First-principles data

According to WC, Hf on the Sc site in rock-salt scandium nitride (space group No. 225) (1 out of 16) has a density of states within about 0.4 eV of the Fermi level of 0.069 states/eV per atom.
At the LDA level, a neutral Li interstitial in BiInH6 (space group No. 123) (periodic cell with 32 atoms) (remark: doubtful) shows a density of states within about 0.4 eV of the Fermi level of 0.077 states/eV per atom.
According to r²SCAN, neutral antisite Ag on the Cu sublattice in Mo2Ag2Cu (space group No. 107) (periodic cell with 25 atoms) has a density of states within about 0.4 eV of the Fermi level of 0.688 states/eV per atom.
At the PBE level, NbW2MoSi8 (space group No. 65) (remark: doubtful: the average over energy may be far from the value at the Fermi level itself, and can even change the other way) shows a density of states within about 0.4 eV of the Fermi level of 0.236 states/eV per atom.
At the rSCAN level, Mn on the Co site in CoAl4 (space group No. 166) (25% Mn doping) shows a density of states within about 0.4 eV of the Fermi level of 0.413 states/eV per atom, a spin polarisation near the Fermi level of -8.57 %, a net spin moment of the cell of 5.34 μB and a largest spin moment on one atom of 3.336 μB.
According to PBEsol, a neutral C-on-N antisite in Hf3CN2 (space group P-3m1) (under +0.8% of biaxial strain in the (0001) plane ({111} on the underlying cubic axes), 24-atom cell) has a density of states within about 0.4 eV of the Fermi level of 0.256 states/eV per atom.
According to AM05, ordered GaAs0.5Sb0.5 (space group No. 156) has a density of states within about 0.4 eV of the Fermi level of 0.049 states/eV per atom.
At the LAK level, P substituting for S (4-fold site) in Co9S8 (space group I4/mmm) (1 in 16) shows a density of states within about 0.4 eV of the Fermi level of 0.446 states/eV per atom.
According to PBE, Ge3C (space group No. 115) has a density of states within about 0.4 eV of the Fermi level of 0.138 states/eV per atom, a highest zone-centre vibration of the computed cell of 527.2 cm⁻¹ and an energy of mixing from Ge and C in the Fd-3m structure of 534.0 meV/atom.
At the PBE level, Ge on the Sb site in titanium diantimonide (space group No. 140) (1 out of 16) shows a density of states within about 0.4 eV of the Fermi level of 0.407 states/eV per atom.
At the r²SCAN level, Ga on the Ge site (next to 4 Ge) in ordered Sn0.25Ge0.75 (space group No. 156) (1 out of 27) shows a density of states within about 0.4 eV of the Fermi level of 0.099 states/eV per atom.
According to PW91, Nb on the Sn site in ordered Sn0.25Si0.25Ge0.5 (space group No. 186) (25% Nb-doped, at a (0001) biaxial strain of +0.8% (ordered structure's axes)) has a density of states within about 0.4 eV of the Fermi level of 0.268 states/eV per atom.
According to r²SCAN, Al on the Sn site (site 1 of 3) in ordered Sn0.375Si0.625 (space group No. 160) (1 out of 12) has a density of states within about 0.4 eV of the Fermi level of 0.104 states/eV per atom.
According to r²SCAN, B substituting for C (site 3 of 4) in GeSi4C4Sn (space group R3m) (8.33% B) has a density of states within about 0.4 eV of the Fermi level of 0.066 states/eV per atom.
According to PBEsol, a neutral Y vacancy in YB6 (space group Pm-3m) (28-atom cell) (remark: doubtful) has a density of states within about 0.4 eV of the Fermi level of 0.060 states/eV per atom.
At the PBE+D3(BJ) level, As on the Se site (next to 3 Mo) in SnMoSe4 (space group No. 187) (1 out of 16) shows a density of states within about 0.4 eV of the Fermi level of 0.307 states/eV per atom.
At the WC level, RuCu2Al6 (space group No. 164) shows a density of states within about 0.4 eV of the Fermi level of 0.379 states/eV per atom.
At the PBE+D3(BJ) level, a neutral Se-site vacancy in ZrSeTe (space group No. 156) (periodic cell with 27 atoms) shows a density of states within about 0.4 eV of the Fermi level of 0.381 states/eV per atom.
At the r²SCAN level, a neutral N-site vacancy (next to 1 Nb and 5 Ti) in Ti3NbN4 (space group No. 123) (periodic cell with 32 atoms) shows a density of states within about 0.4 eV of the Fermi level of 0.439 states/eV per atom.
At the PBE+D3(BJ) level, Si5C3Ge2 (space group No. 8) shows a density of states within about 0.4 eV of the Fermi level of 0.173 states/eV per atom.
At the PBE level, MoCr3O8 (space group Pm) shows a density of states within about 0.4 eV of the Fermi level of 0.371 states/eV per atom, a spin polarisation near the Fermi level of 68.82 % and a largest spin moment on one atom of 2.058 μB.
At the PBE+D3 level, Ge substituting for Al (site 1 of 2) in Li9Al4 (space group P-1) (1 in 8) shows a density of states within about 0.4 eV of the Fermi level of 0.235 states/eV per atom.
At the LAK level, NaPt3B (space group No. 191) shows a density of states within about 0.4 eV of the Fermi level of 0.266 states/eV per atom.
According to r²SCAN, ordered Hf0.4Zr0.6N (space group No. 71) has a density of states within about 0.4 eV of the Fermi level of 0.290 states/eV per atom.
At the PBE level, ZrBrCl (space group No. 129) (remark: doubtful) shows a density of states within about 0.4 eV of the Fermi level of 1.286 states/eV per atom.
According to PBEsol, a neutral Hf-site vacancy in rock-salt hafnium nitride (periodic cell with 32 atoms) has a density of states within about 0.4 eV of the Fermi level of 0.282 states/eV per atom.
At the AM05 level, AgPdAl2 (space group No. 225) shows a density of states within about 0.4 eV of the Fermi level of 0.201 states/eV per atom.
At the SCAN level, Nb on the Zr site in ZrCo2 (space group No. 227) (1 out of 8) shows a density of states within about 0.4 eV of the Fermi level of 1.206 states/eV per atom.
At the r²SCAN level, a neutral C interstitial in MnP-type FeP (space group Pnma) (32-atom cell) shows a density of states within about 0.4 eV of the Fermi level of 0.222 states/eV per atom, a net spin moment of the cell of 0.068 μB and a largest spin moment on one atom of 0.984 μB.
According to LDA, a neutral N-site vacancy (site 6 of 7) in Hf7ZrCN7 (space group No. 1) (periodic cell with 32 atoms) has a density of states within about 0.4 eV of the Fermi level of 0.258 states/eV per atom.
At the r²SCAN level, Hf4CN3 (space group No. 221) shows a density of states within about 0.4 eV of the Fermi level of 0.252 states/eV per atom.
According to PBEsol, Si7C (space group C2/m) has a density of states within about 0.4 eV of the Fermi level of 0.103 states/eV per atom.